Simulation summary

[HSE06] CaZn2Si2 [I4/mmm] (remark: doubtful: it includes the strain energy of another functional's geometry): formation enthalpy = -0.28 eV per atom
[HSE06] CaSiN2 [I-42d]: formation enthalpy = -1.29 eV per atom
[MS-B86bl] Nb3SnC [Cmcm]: formation enthalpy = -0.43 eV per atom
[HSE06] Cd2Pb2PAs3 [C2]: formation enthalpy = -0.02 eV per atom
[r2SCAN] V2AlN [R-3m]: formation enthalpy = -0.81 eV per atom
[r2SCAN] Nb2IrCo3 [P63/mmc]: formation enthalpy = -0.16 eV per atom
[PET-OMat-S (machine-learned potential)] VCr3 [Cmcm]: formation enthalpy = -0.06 eV per atom
[MS1] BaSrFe2Rh2P4 [C222]: formation enthalpy = -0.81 eV per atom